amorphous Si3N4 with 4.3 NH2 and 4.3 NH per nm², Mo(C6H6)2 adsorbed on a full inhibitor layer of acetic acid (bound by AcOH + NH2* → C2H3O2* + NH3; 4.3 per nm²), 1.16 nm² cell; r2SCAN+rVV10 (remark: one patch of a glass that a learned potential made; the slab has a lower form); nearest-neighbor distance from the molecule's H to inhibitor O 2.49 Å; height of the precursor's Mo relative to the undisturbed layer's topmost non-H atom 1.7 Å; Q_Bader(adsorbate) 0.02 e